Computed values

r2SCAN gives an In atom (bonded to 6 O; 3.02 Å from the defect) at interstitial H (charge +1; as a hydroxyl; nearest metals In at 2.5 Å, In at 2.5 Å, In at 3.0 Å, In at 3.0 Å and In at 3.0 Å) in amorphous multicomponent oxide with In, Ga and Zn cations in a mole ratio of 5:1:3 (remark: not checked against measurements; a learned potential made the glass; without the cell's charged background, about 0.2 eV higher per unit of positive charge; with the core hole its sign may differ) an initial-state In 1s binding-energy shift (relative to its element's mean in the defect-free film) of -0.22 eV and an initial-state In 1s binding-energy shift (relative to the same atom without the defect) of -0.01 eV.

r2SCAN gives an extra Mo atom in amorphous TiN (relaxed from the largest voids, mean over sites) (remark: a learned potential made the glass) a Bader charge of Mo (at rest) of 0.81 e, a Bader volume of Mo (at rest) of 14.7 Å³, a magnetic moment of Mo (at rest) of 0.0 μB and a distance from Mo to its nearest atom (at rest) of 2.05 Å.

r2SCAN predicts that an O atom (bonded to 2 In and 2 Zn at 1.98 to 2.21 Å) in non-crystalline In-Zn oxide of metal composition In:Zn = 1:3 (melt-quench model no. 2, without defects) (remark: such values missed their lab check; a learned potential made the glass) has a quadrupole coupling C_Q of ¹⁷O of 1.43 MHz and a field-gradient asymmetry η of 0.67.

r²SCAN on r²SCAN+rVV10 geometries gives a surface Co atom (bonded to 7 Si, and to C of the adsorbate; 0.5 Å below the adsorbate-free surface's top heavy atom) beside reacted CF2 (split into CF (on Co and Si) and F (on Si)) on clean CoSi₂(111) with the surface stacking sequence Si/Co/Si (surface concentration Γ = 0.91 nm⁻²) (remark: other products may be lower) a Bader charge of Co (ground state) of -0.67 e and a Bader charge of Co (with the core hole, counting its charge) of -0.47 e.

PBEsol at r²SCAN's lattice predicts that C on O's site next to C on O's site in α-Al2O3 (R-3c) (charge -2, C1 symmetry) has a mean distance from C to 3 Al neighbours (for the defect's C with the longer distance to its nearest Al) of 1.919 Å and a mean distance from C to 3 Al neighbours (for the defect's C with the shorter distance to its nearest Al) of 1.898 Å.

rev-vdW-DF2//r²SCAN+rVV10 gives the reaction Ru(acac)2(CO)2 → Ru(acac)2(CO)* + CO (Ru(acac)2(CO)2 = bis(acetylacetonato)dicarbonylruthenium) at a full inhibitor layer of (dimethylamino)trimethylsilane (bound by SiMe3(NMe2) + H* → SiC3H9* + C2H7N; 2.8 per nm²), less one molecule per cell, on amorphous SiO2 with 4.1 OH per nm² (1.45 nm² cell) (remark: not checked against measurements; an unconfirmed saddle; one patch of a glass that a learned potential made; the slab has a lower form) a transition-state energy (relative to the separated reactants) of 1.53 eV and a shift of the transition-state energy by the inhibitor (inhibited less uninhibited surface, each at its best site) of 0.62 eV.

r2SCAN gives AlN (P6₃mc, no. 186) (wurtzite, uniaxial compression along [101̄0], all other stress components relaxed) a transverse strain (perpendicular to the load and to [-12-10], at 12% compressive strain) of 0.7 %, a transverse strain (perpendicular to the load and to [-12-10], at 14% compressive strain) of 0.2 %, a transverse strain (perpendicular to the load and to [-12-10], at 15% compressive strain) of -0.1 % and a transverse strain (perpendicular to the load and to [-12-10], at 16% compressive strain) of -0.6 %.

transition-state theory on rev-vdW-DF2//r²SCAN+rVV10 predicts that the reaction O-H* + MoO2Br2 → O-MoO2Br* + HBr on O-terminated TiN(111) with 1 ML O on the sites of the next N layer and H on 1/3 of the O atoms (0.93 nm² supercell, gas pressure 10 Pa) (remark: this method missed its lab check on sticking probabilities; a structure isn't fully relaxed; the path was followed in a higher electronic state) has a log10 of the reverse rate constant in s⁻¹ (250 °C) of 9.6.

PBEsol predicts that In at the Ta-terminated Cu(111)/B1-TaN(111) coincidence interface (interfacial solute density of one atom per 0.72 nm², 13:9 surface cells in coincidence at 13.9°, TaN side strained by -2.3% and -2.3%) (remark: the same calculation in r2SCAN missed its lab check; an idealized interface, with no sites tried inside the TaN; the partner has distorted; the conductor would break within itself first) has a Rice-Wang change in the work of separation per solute atom (negative if embrittling) (solute on the Cu fracture surface) of -0.90 eV.

PBEsol gives Ca2Cu2Ga (Immm) (r2SCAN structure, axes a < b < c) a mean Fermi velocity of 6.30 ×10⁵ m/s.

PBE0-D3(BJ)//ωB97X-D3(BJ) predicts that the gas-phase ion-pair formation e⁻ + CoBr(CO)3 → Co(CO)3⁺ + Br⁻ + e⁻ (remark: not checked against measurements; a ground state's spin is unsure) has a thermochemical threshold energy at 0 K of 6.92 eV.

harmonic transition-state theory on RPBE//rev-vdW-DF2 predicts that the reaction OSiO* → SiO* + O* on Si-terminated TaSi2(10-12) has a log10 of the forward rate constant in s⁻¹ (200 °C) of 7.9, a log10 of the forward rate constant in s⁻¹ (300 °C) of 8.8 and a log10 of the forward rate constant in s⁻¹ (400 °C) of 9.4.

HSE06 on r²SCAN geometries gives a Zn atom (bonded to 4 O; 3.75 Å from the defect) at interstitial H (charge -1; as H on metal; nearest metals Zn at 1.7 Å, In at 1.9 Å, Zn at 2.5 Å, In at 2.9 Å and Zn at 3.2 Å) in amorphous In-Ga-Zn oxide (In:Ga:Zn = 1:1:4) (remark: such values missed their lab check; a learned potential made the glass; usually not the lowest form at this charge) a quadrupole coupling C_Q of ⁶⁷Zn of 11.9 MHz.

optB88-vdW//r²SCAN+rVV10 gives the reaction O-[C3H9Si]* + MoCl5 → O-MoCl4* + [C3H9Si]Cl at a full inhibitor layer of (dimethylamino)trimethylsilane (bound by SiMe3(NMe2) + H* → SiC3H9* + C2H7N; 2.5 per nm²) on amorphous Si₂N₂O surface model with NH₂, OH and NH groups at respective areal densities of 1.7, 3.4 and 3.4 nm⁻² (1.18 nm² surface unit cell) (remark: not checked against measurements; from a constrained structure, not a true saddle; its edge-sharing tetrahedra may be unusually reactive; one patch of a glass that a learned potential made; the slab has a lower form) a transition-state energy (relative to the separated reactants) of 1.27 eV and an activation barrier (from the adsorbed state) of 2.02 eV.

HSE06 gives vacant O site near the junction of Al₂O₃ with the (001) surface of Ge (in amorphous Al₂O₃, 3.5 Å from interface 1 (Al₂O₃ on the top Ge(001) surface), site bonded to 3 Al) (remark: one site in one model; one charge is only metastable; includes a wider rearrangement of the stack; not converged with the cell's size; a lower structure may be missing; this method missed its lab check; includes rebonding) a mass-weighted displacement ΔQ between the charge states (+2/+1) of 21.7 amu^½ Å.

harmonic transition-state theory on RPBE//rev-vdW-DF2 predicts that SiCl₂N(CH₃)₂* → N(CH₃)₂* + SiCl₂* on Co/Si-terminated CoSi(100) has a log10 of the forward rate constant in s⁻¹ (200 °C) of 5.4, a log10 of the forward rate constant in s⁻¹ (300 °C) of 6.9, a log10 of the forward rate constant in s⁻¹ (400 °C) of 7.9 and a log10 of the backward rate constant in s⁻¹ (300 °C, per site at unit coverages) of 9.7.

PBE0-D3(BJ) gives the gas-phase reaction InMe3(PMe3) → InMe3 + PMe3 (remark: this method missed its lab check) a bond dissociation enthalpy at 298 K of 73.3 kJ/mol and a reaction entropy at 298 K and 1 bar of 152 J/(mol K).

B2GP-PLYP-D3(BJ)//ωB97X-D3(BJ) gives the gas-phase dissociation SnOF2 → SnOF + F (remark: not checked against measurements) a bond dissociation energy at 0 K of 3.73 eV.

PBE0-D3(BJ) predicts that the gas-phase reaction PbH2 → Pb + H2 (remark: not checked against measurements; the products need a change of spin) has an activation enthalpy at 298 K (one step) of 86.4 kJ/mol and an activation entropy at 298 K and 1 bar (one step) of -4 J/(mol K).

r²SCAN+rVV10 predicts that wurtzite AlN with Y on 33.3% of the cation sites (stress-free, one quasi-random Al32Y16N48 cell) has a longitudinal sound speed along c at open circuit of 8.03 km/s.

r²SCAN+rVV10 gives the reaction [C6H4N3]* + Ru(tmm)(CO)3 → [C6H4N3]Ru(tmm)(CO)2* + CO (Ru(tmm)(CO)3 = tricarbonyl(trimethylenemethane)ruthenium) at a full inhibitor layer of benzotriazole (bound by benzotriazole + NH2* → C6H4N3* + NH3; 3.4 per nm²), less one molecule per cell, on a-Si₃N₄ with an areal density of 4.3 per nm² for NH₂ and 4.3 per nm² for NH (1.16 nm² surface unit cell) (remark: not checked against measurements; its edge-sharing tetrahedra may be unusually reactive; one patch of a glass that a learned potential made; the slab has a lower form) a reaction energy (from the separated reactants to the adsorbed products) of 0.67 eV and a reaction energy (from the separated reactants to the separated products) of 0.68 eV.

r²SCAN ΔSCF on r²SCAN+rVV10 geometries predicts that an N atom (in C2H7N, which has no bond to the surface; bonded to H and 2 C) of reacted Sn(NMe2)4 (split into C6H18N3Sn (on Ru) and C2H7N (with H from the slab, with no bond to the surface)) on Ru(0001)-(1×1)-H with H in all fcc hollows (surface concentration Γ = 0.99 nm⁻²) (remark: not checked against measurements; other products may be lower) has an initial-state part of the N 1s shift (relative to N bonded to 2 C and Sn in gaseous Sn(NMe2)4, after adding the adsorbate-free surface's work function) of 1.66 eV.

r²SCAN+rVV10//rev-vdW-DF2 gives Al(N(CH₃)₂)Cl/RuAl(100) (Al termination) (remark: the same calculation in rev-vdW-DF2 missed its lab check) a formation energy (against Al(s), CH4(g), NH3(g), HCl(g) and H2(g)) of -0.81 eV.

rev-vdW-DF2 on r²SCAN+rVV10 geometries predicts that one Pd atom on free-standing intact monolayer h-BN under 6% biaxial tension (remark: the same calculation in r2SCAN+rVV10 missed its lab check) has a binding energy (at its deepest site, against the free atom, positive if bound) of 1.42 eV and an energy relative to the free atom (at the transition state for passing through) of 2.86 eV.

PBE0-D3(BJ)//ωB97X-D3(BJ) gives the gas-phase dissociation AlMe2(hfac) → AlMe(hfac) + CH3 (hfac: hexafluoroacetylacetonato) (remark: not checked against measurements) a bond dissociation energy at 0 K of 2.51 eV.

r²SCAN with spin–orbit coupling predicts that RbAu₃Ga₂ (Pnma, no. 62) (structure optimized with r2SCAN, axes chosen so that a > c > b) has a product ρλ of resistivity and mean free path (constant mean free path, along a) of 36.8 ×10⁻¹⁶ Ω m², a product ρλ of resistivity and mean free path (constant mean free path, along b) of 20.1 ×10⁻¹⁶ Ω m², a product ρλ of resistivity and mean free path (constant mean free path, along c) of 66.7 ×10⁻¹⁶ Ω m² and a product ρλ of resistivity and mean free path (constant mean free path, from the conductivity's mean over directions) of 32.6 ×10⁻¹⁶ Ω m².

r²SCAN+rVV10//rev-vdW-DF2 predicts that the reaction Ir(MeCp)(chd)* → Ir(chd)* + (MeCp)* on Ir(111) precovered with 1.2 (MeCp) per nm² (1.61 nm² cell, chd: 1,3-cyclohexadiene) (remark: the same calculation in rev-vdW-DF2 missed its lab check on clean surfaces' barriers; the path may rise further; only an estimate, as no saddle converged) has an activation barrier from the adsorbed reactant of 0.78 eV.

scalar-relativistic r²SCAN predicts that the boron–silicon neutral-atom pair in isolation (lowest-energy state found, with respect to the isolated atoms) (remark: not checked against measurements) has an interaction energy (1.3 Å apart) of 4.037 eV, an interaction energy (1.4 Å apart) of 1.000 eV, an interaction energy (1.5 Å apart) of -0.943 eV and an interaction energy (1.6 Å apart) of -2.381 eV.

r2SCAN gives a copper substitutional on zirconium (Cu_Zr) in ordered Hf₀.₅Zr₀.₅O₂ (P1̄, no. 2) (atomically ordered alloy) (remark: the spin is unsure) a unpaired electrons (charge +3) of 0.0, a unpaired electrons (charge +2) of 1, a unpaired electrons (charge +1) of 0.0, a unpaired electrons (charge -2) of 1, a unpaired electrons (charge -3) of 0.0 and a local moment on the Cu atom (charge +2, in its PAW sphere) of 0.03 μB.

r²SCAN + transition-state theory with r²SCAN vibrations predicts that LaSi2 (I41/amd) (0.2 at.% excess Si) (remark: this method missed its lab check on diffusion in compounds; leaves out a mechanism that could be faster; a lower path may exist) has a Arrhenius activation energy at 300 °C of the net-transport (not tracer) diffusivity of Si (along c) of 1.78 eV, a log10 of the net-transport (not tracer) diffusivity of Si in cm²/s at 100 °C (along c) of -24.8, a log10 of the net-transport (not tracer) diffusivity of Si in cm²/s at 300 °C (along c) of -16.4, a log10 of the net-transport (not tracer) diffusivity of Si in cm²/s at 400 °C (along c) of -14.1, a prefactor of the net-transport (not tracer) diffusivity of Si (along c) of 0.2 cm²/s and an activation volume of the net-transport (not tracer) diffusivity of Si (along c) of 0.92 atomic volumes.

DD-PBE0 on HSE06 geometries gives a nitrogen substitutional on oxygen (N_O) in alpha-quartz GeO₂ (charge +1, spin 1, about C1 symmetry, nucleus: N with 2 Ge at 1.93 to 1.95 Å, part of the defect and with the most spin) (remark: a lower, rearranged state exists) an isotropic ¹⁴N hyperfine coupling a of 34.1 MHz, an axial ¹⁴N hyperfine coupling b (A∥ = a + 2b) of -22.4 MHz, a quadrupole coupling eQVzz/h of ¹⁴N of -3.73 MHz and a net spin on the atom (in its Voronoi cell) of 1.867 electrons.

r²SCAN + T-matrix and Boltzmann transport gives a hafnium substitutional on carbon (Hf_C) in 3C-SiC (F4̄3m, no. 216) (charge state 0, off-center Hf resembling a vacancy-interstitial pair, defect density 1e20 cm⁻³) (remark: this method missed its lab check; may not be converged in the phonon mesh) a lattice thermal conductivity at 300 K (free paths limited by boundaries to 20 nm) of 24.7 W/(m K), a lattice thermal conductivity at 300 K (free paths limited by boundaries to 100 nm) of 45.4 W/(m K) and a lattice thermal conductivity at 300 K (free paths limited by boundaries to 1000 nm) of 63.7 W/(m K).